Calculated properties

With r²SCAN, we obtain for orthorhombic PtCu5Zn6 in Immm a position of the reflectivity dip of 470 nm and a reflectance R(λ_dip) of 44 %. With r²SCAN, we obtain for Pt14CuGa in Amm2 a nearest-neighbour Pt–Ga distance of 2.68 Å, a nearest-neighbour Pt–Cu distance of 2.69 Å and a Pt–Pt nearest-neighbor distance of 2.73 Å. Calculations on Ca6PdAu5 in Cmmm with r²SCAN yield a reflectivity (450 nm) of 47 %, a reflectivity (550 nm) of 56 %, a reflectivity (633 nm) of 57 % and a reflectivity (650 nm) of 61 %. Calculations on tetragonal SrIrPdGe2 in P4/nmm with r²SCAN yield a cell volume per atom of 19.3 Å³/atom.